Calculated properties

compound & case & functional & remark & result \\
\hline
methylated amorphous SiO$_{2}$ with 2.8 Si-CH$_{3}$/nm² and 1.4 OH/nm² (model of SiOCH) & reaction Ru(chd)(CO)3 → Ru(chd)(CO)2* + CO (Ru(chd)(CO)3 = tricarbonyl(1,3-cyclohexadiene)ruthenium), surface cell area 1.45 nm², p = 10 Pa & transition-state theory on ωB97M-V//r2SCAN+rVV10 & r2SCAN+rVV10 missed its lab check on sticking probabilities; one patch of a glass that a learned potential made; the slab may have a lower form; with estimated vibrations & Arrhenius activation energy of the reaction from the adsorbed state (250 °C) 1.56 eV; log10 of the rate constant of the reaction from the adsorbed state in s⁻¹ (250 °C) -2.1; log10 of the reverse rate constant in s⁻¹ (250 °C) 7.5; log10 of the reaction probability per collision (250 °C) -14.8 \\
clean (0001) surface of ruthenium & reaction Ru(dmpd)2 → C14H21Ru* + H* (by C-H scission; Ru(dmpd)2 = bis(2,4-dimethylpentadienyl)ruthenium) at a full inhibitor layer of aniline (bound by aniline → C6H6N* + ½ H2; 1.9 per nm²), surface cell area 1.57 nm², p = 10 Pa & transition-state theory on rev-vdW-DF2//r2SCAN+rVV10 & not checked against measurements; with estimated vibrations & Arrhenius activation energy of the reaction from the adsorbed state (250 °C) 0.84 eV; log10 of the rate constant of the reaction from the adsorbed state in s⁻¹ (250 °C) 4.2; log10 of the reverse rate constant in s⁻¹ (250 °C) 4.6; log10 of the reaction probability per collision (250 °C) -7.0 \\
amorphous Si$_{3}$N$_{4}$ surface with 4.3 NH$_{2}$ nm⁻² and 4.3 NH nm⁻² & reaction [C8H17O3P]H* + MoCl5 → [C8H17O3P]MoCl4* + HCl at a full inhibitor layer of octylphosphonic acid (bound by OctPO3H2 + NH2* → PC8H18O3* + NH3; 4.3 per nm²), surface cell area 1.16 nm², p = 10 Pa & transition-state theory on HSE06-D3(BJ)//r2SCAN+rVV10 & not checked against measurements; from a constrained structure, not a true saddle; its edge-sharing tetrahedra may be unusually reactive; one patch of a glass that a learned potential made; the products lie above the transition state; the slab has a lower form; with estimated vibrations & Arrhenius activation energy of the reaction from the adsorbed state (400 °C) 2.11 eV; log10 of the rate constant of the reaction from the adsorbed state in s⁻¹ (400 °C) -5.1; log10 of the reaction probability per collision (400 °C) -18.3 \\